compound	system	functional	remark	vertical emission energy if radiative (electron capture at charge 0) [eV]	vertical photoionization energy (electron release from charge -1) [eV]
m-HfO2	Ir_i center, net spin 1 μB at charge 0 and 0 μB at charge -1, in a metastable form at charge 0	r²SCAN	one charge is never the lowest (negative U); such energies were too low in their lab check	0.96	3.00